First-principles data

rev-vdW-DF2 gives the elementary step Ru(PF2)* + * → Ru* + PF2* on Ru(0001) (remark: the saddle has no imaginary mode on a rigid slab) a stretched Ru-P bond length in the TS geometry (bond breaking) of 3.99 angstrom, a net Bader charge of the adsorbate at the transition state of -0.19 e and a ΔZPE‡ (forward) of 0.00 eV.
rev-vdW-DF2 predicts that the reaction RuH2(PF3)2* → RuH2(PF3)* + PF3* on Al-terminated RuAl(100) has a stretched Ru-P bond length in the TS geometry (bond breaking) of 3.89 angstrom, a magnitude of the imaginary frequency at the transition state in the rigid-slab approximation of 31 cm⁻¹, a net Bader charge of the adsorbate at the transition state of -2.19 e and a ΔZPE‡ (forward) of -0.05 eV.